r²SCAN-D4/SMD//B3LYP-D4 run on Si–N bond-breaking step in wet etching of silicon nitride by aqueous HF in the presence of H3O⁺ (SiH-NH at one corner of a Si4(NH)6 cage cluster, H at the others), extra explicit H2O: 3, etchant: 1 mol/L, preassociated, mechanism: associative (remark: this method missed its lab check) finished: Gibbs energy change ΔG for forming the prereaction complex from the separated reactants at 25 °C = -21.2 kJ mol⁻¹, Gibbs energy of the addition intermediate at 25 °C measured from the isolated reactants = -85.1 kJ mol⁻¹, ΔG of the product complex vs. separated reactants (25 °C) = -157.2 kJ mol⁻¹